First-principles data

| compound | symmetry | theory | result |
|---|---|---|---|
| Mn4O7F | Pc | r2SCAN+U | volume 9.6 A^3/atom |
| monoclinic Ba$_4$RhPd | No. 15 | r2SCAN+rVV10 | B/G ratio 1.61; longitudinal wave speed c$_L$ 2.12 km s⁻¹; transverse acoustic velocity 1.23 km s⁻¹; Debye sound velocity v$_D$ 1.37 km s⁻¹; θ$_D$ 117 K; minimum lattice thermal conductivity 0.21 W m⁻¹ K⁻¹ |